Calculations on delafossite copper aluminum dioxide (space group No. 166) with r²SCANh yield a computed smallest direct band-gap energy E_g,dir of 3.67 eV and a mass density of 5.17 g/cm3. In experiments on it, the density is 5.06 g/cm³ (delafossite). Calculations on KSc(CO3)2 (space group R-3) with HSE06 yield a computed smallest direct band-gap energy E_g,dir of 5.82 eV, a mass density of 2.60 g/cm3 and a ΔE vs. competing phases of -118 meV/atom.